First-principles data

## Pd-Ni-Ag-Sn compound Pd₃Ni₃Ag₂Sn₄ (P2/m, No. 10), neutral missing Pd atom (V_Pd) (14-fold site), 24-atom cell
DFT (PBEsol) results
density of states within about 0.4 eV of the Fermi level: 0.408 states/eV per atom

## Ru-Pt-Co-Al compound Ru₂PtCoAl₄ (P4/mmm, No. 123)
MS0 results
density of states within about 0.4 eV of the Fermi level: 0.336 states/eV per atom

## Hf-Ti-Mo-Ir compound HfTi₃MoIr₃ (C2/c, No. 15)
r2SCAN meta-GGA results
density of states within about 0.4 eV of the Fermi level: 0.537 states/eV per atom
energy of mixing from Ti4MoIr3 and Hf4MoIr3 in the I4/mmm structure: 23.50 meV/atom

## Nb3B2 (P4/mbm), Pb substituting for Nb (12-fold site), 4.17% Pb
AM05 results
density of states within about 0.4 eV of the Fermi level: 0.317 states/eV per atom

## CaLaIr (Pnma), neutral La vacancy, 24-atom cell
HSE06 hybrid DFT results
density of states within about 0.4 eV of the Fermi level: 0.465 states/eV per atom

## barium calcium nitride (BaCaN₄) (C2, No. 5), C dopant on a N site (C_N) (site 2 of 2), 1 in 16
vdW-DF-C09 results
density of states within about 0.4 eV of the Fermi level: 0.441 states/eV per atom

## Y₈PtGe₃Te₄ (R3̄m, No. 166)
DFT (PBEsol) results
density of states within about 0.4 eV of the Fermi level: 0.419 states/eV per atom

## PtSbS (P2₁3, No. 198), neutral missing Pt atom (V_Pt), 24-atom cell
r2SCAN meta-GGA results
density of states within about 0.4 eV of the Fermi level: 0.322 states/eV per atom